We ran OFR2 on Y8C2Se3S (C2/m) and found that its calculated band gap Eg is 0.00 eV.
When Ge substituting for N (4-fold site) in LaTaN2O (Fmm2) (1 in 12) is calculated with DFT-r2SCAN, the substitutional energy is 5.64 eV.